Calculated properties

Formula, Case, Theory, Remark, Result
perovskite BaTiO3 with 1 Sc for Ti and 1 Ta for Ti in 8 formula units, "lowest arrangement found, stress-free, space group Cm, pseudocubic axes a ≤ b ≤ c", GGA-PBEsol, the same calculation in PBEsol on the r2SCAN+rVV10 structure missed its lab check, electronic dielectric constant along a 5.76; high-frequency relative permittivity ε∞ in the b direction 5.76; optical-frequency dielectric constant for E ∥ c 5.51
N on S's site beside N on S's site in the same plane in free-standing monolayer 2H-WS2, -, HSE, such values missed their lab check, ε(+1/0) − Ev -0.24 eV; Ec − ε(+1/0) 2.60 eV; ε(+1/0) vs. vacuum -6.35 eV; ε(0/−1) − Ev 1.12 eV; Ec − ε(0/−1) 1.25 eV; ε(0/-1) vs. vacuum -5.00 eV